{"compound": "rearranged amorphous SiO2 surface with free OH at an adsorbed HCl coverage of 5.5 nm⁻²", "system": "removal of one surface atom as H2O(g), 1.45 nm² cell", "method": "r²SCAN+rVV10", "remark": "not checked against measurements; a rebuilt layer, which a real surface needn't reach; an upper bound; one patch of a glass that a learned potential made", "energy of removal at the most favourable site found, using surface ligands where any are needed [eV]": 1.01}
{"compound": "initially bare Ge(100), with buckled dimers (p(2×2)), after adsorbing 6.3 I per nm²", "system": "removal of one surface atom as GeI4(g), 1.28 nm² cell", "method": "r²SCAN+rVV10", "remark": "not checked against measurements; an upper bound", "energy of removal at the most favourable site found, using surface ligands where any are needed [eV]": 4.85}
{"compound": "Si(110) with one H on every top Si atom after H→I exchange of 7.2 per nm²", "system": "removal of one surface atom as SiI(g), 1.25 nm² cell", "method": "r²SCAN+rVV10", "remark": "not checked against measurements; a rebuilt layer, which a real surface needn't reach; an upper bound", "energy of removal at the most favourable site found, using surface ligands where any are needed [eV]": 5.23}
{"compound": "H-capped Si0.5Ge0.5(100)-(2×1) (one H per dimer atom) after uptake of 3.3 HCl per nm²", "system": "removal of one surface atom as SiCl3(g), 1.23 nm² cell", "method": "r²SCAN+rVV10", "remark": "not checked against measurements; a rebuilt layer, which a real surface needn't reach; an upper bound; one random arrangement of the alloy", "energy of removal at the most favourable site found, using surface ligands where any are needed [eV]": 2.95}
{"compound": "initially clean W(110) after adsorption of 4.7 S atoms per nm²", "system": "removal of one surface atom as W(g), 0.85 nm² cell", "method": "rev-vdW-DF2//r²SCAN+rVV10", "remark": "not checked against measurements; an upper bound", "energy of removal at the most favourable site found, using surface ligands where any are needed [eV]": 9.75}
{"compound": "(0001) face of beta-Si3N4 bearing, per square nanometer, 6.0 F and 6.0 NH, then modified by adsorption of 2.7 HF per square nanometer", "system": "removal of one surface atom as NH3(g), 1.50 nm² cell", "method": "rev-vdW-DF2//r²SCAN+rVV10", "remark": "not checked against measurements; a rebuilt layer, which a real surface needn't reach; an upper bound", "energy of removal at the most favourable site found, using surface ligands where any are needed [eV]": 1.06}
{"compound": "4H-SiC(11-20) with 1.9 F per nm² adsorbed onto the initially bare surface", "system": "removal of one surface atom as SiF(g), 1.07 nm² cell", "method": "HSE06//r²SCAN+rVV10", "remark": "not checked against measurements; an upper bound", "energy of removal at the most favourable site found, using surface ligands where any are needed [eV]": 5.81}
{"compound": "initially clean Pd(111) after adsorption of 15.3 Cl atoms per nm²", "system": "removal of one surface atom as Pd(g), 0.79 nm² cell", "method": "r²SCAN+rVV10", "remark": "not checked against measurements; a rebuilt layer, which a real surface needn't reach; an upper bound; its electronic state is in doubt; r2SCAN+rVV10's magnetism here may be an artefact", "energy of removal at the most favourable site found, using surface ligands where any are needed [eV]": 4.49}
{"compound": "GaN(0001) with every outermost Ga singly capped (NH2:NH3 = 3:1), following NH2 → Br ligand exchange at 8.6 nm⁻²", "system": "removal of one surface atom as GaBr3(g), 1.05 nm² cell", "method": "HSE06//r²SCAN+rVV10", "remark": "not checked against measurements; a rebuilt layer, which a real surface needn't reach; an upper bound; the polar slab has an unscreened field", "energy of removal at the most favourable site found, using surface ligands where any are needed [eV]": 1.27}
{"compound": "diamond(111), with one H on each top C atom, after replacing 13.7 H per nm² by Cl", "system": "removal of one surface atom as CCl(g), 0.88 nm² cell", "method": "r²SCAN+rVV10", "remark": "not checked against measurements; an upper bound; its electronic state is in doubt; this coverage is unstable against its neighbours, or a lower structure was missed", "energy of removal at the most favourable site found, using surface ligands where any are needed [eV]": 5.88}
{"compound": "initially bare α-Al2O3(0001), after adsorbing 7.3 HBr per nm²", "system": "removal of one surface atom as AlBr3(g), 1.37 nm² cell", "method": "HSE06//r²SCAN+rVV10", "remark": "not checked against measurements; a rebuilt layer, which a real surface needn't reach; an upper bound", "energy of removal at the most favourable site found, using surface ligands where any are needed [eV]": 0.41}
{"compound": "I-covered InP(110) at a coverage of 5.4 I atoms/nm², starting from the clean surface", "system": "removal of one surface atom as PI3(g), 1.47 nm² cell", "method": "rev-vdW-DF2//r²SCAN+rVV10", "remark": "not checked against measurements; a rebuilt layer, which a real surface needn't reach; an upper bound", "energy of removal at the most favourable site found, using surface ligands where any are needed [eV]": 3.42}
{"compound": "initially bare tetragonal SrTiO3(001), SrO-ended, after replacing 7.4 O per nm² by 2 F each", "system": "removal of one surface atom as TiF4(g), 1.21 nm² cell", "method": "RPBE//r²SCAN+rVV10", "remark": "not checked against measurements; a rebuilt layer, which a real surface needn't reach; an upper bound", "energy of removal at the most favourable site found, using surface ligands where any are needed [eV]": 3.61}
{"compound": "GeO2(110) (rutile, fluorinated, initial terminal F: 5.6 nm⁻², initial bridging F: 5.6 nm⁻², HF adsorbed: 7.5 nm⁻²)", "system": "removal of one surface atom as H2O(g), 1.07 nm² cell", "method": "HSE06//r²SCAN+rVV10", "remark": "not checked against measurements; a rebuilt layer, which a real surface needn't reach; an upper bound; sensitive to the slab's thickness", "energy of removal at the most favourable site found, using surface ligands where any are needed [eV]": 1.37}
{"compound": "initially bare Ag(111), after adsorbing 10.4 Br per nm²", "system": "removal of one surface atom as Ag(g), 0.86 nm² cell", "method": "rev-vdW-DF2//r²SCAN+rVV10", "remark": "not checked against measurements; a rebuilt layer, which a real surface needn't reach; an upper bound", "energy of removal at the most favourable site found, using surface ligands where any are needed [eV]": 3.29}
{"compound": "I-covered CoSi2(111), Si-Co-Si trilayer terminated (0.9 I per nm², starting from the bare surface)", "system": "removal of one surface atom as Co(g), 1.10 nm² cell", "method": "RPBE//r²SCAN+rVV10", "remark": "not checked against measurements; an upper bound", "energy of removal at the most favourable site found, using surface ligands where any are needed [eV]": 5.43}